Simulation summary

| Crystal | Symmetry | System | Theory | Remark | E_vac − EF [eV] |
|---|---|---|---|---|---|
| PdSeS | No. 156 | nanosheet, 5 ML | r2SCAN+D3(BJ) | doubtful | 5.04 |